DFT results

r²SCAN run on CdSnP2 (space group P-4m2) finished: theoretical band gap = 0.31 eV; vs observed: CdSnP2 (chalcopyrite, I-42d): band gap 1.16 eV (300 K, direct, undoped)